DFT results

| crystal | system | method | remark | result |
|---|---|---|---|---|
| S on O's site near the interface of amorphous Al2O3 on monolayer MoS2 | at a depth of 1.0 Å in amorphous Al$_{2}$O$_{3}$ from interface 1, 3-fold coordinated by Al | TASK | one site in one model; includes a wider rearrangement of the stack; not converged with the cell's size; the same calculation in HSE06 missed its lab check | (+2/0) charge transition level above the VBM of monolayer MoS$_{2}$ 0.24 eV |
| S vacancy near the interface of amorphous SiO$_{2}$ on monolayer MoS$_{2}$ | monolayer MoS$_{2}$ side of interface 2, 1.5 Å in, site with 3 Mo neighbours | TASK | one site in one model; one charge is only metastable; the defect moves or rebonds away from this site; includes a wider rearrangement of the stack; not converged with the cell's size; the same calculation in HSE06 missed its lab check | (+2/+1) charge transition level above the VBM of monolayer MoS$_{2}$ -1.63 eV |
| interstitial H near the interface of h-BN on monolayer MoS2 | 0.5 Å into the h-BN from interface 1, bonded to 1 N at charge +1, bonded to 1 S at charge -1 | HISS | one site in one model; one charge is only metastable; includes a wider rearrangement of the stack; not converged with the cell's size; the same calculation in HSE06 missed its lab check | (+1/-1) charge transition level above the VBM of monolayer MoS$_{2}$ 2.18 eV |
| Cl on S's site with added H near the interface of amorphous HfO2 on monolayer MoS2 | 1.3 Å from interface 1, on the MoS$_{2}$ monolayer side | TASK | one site in one model; the same calculation in HSE06 missed its lab check | (+2/+1) charge transition level above the VBM of monolayer MoS$_{2}$ 1.53 eV |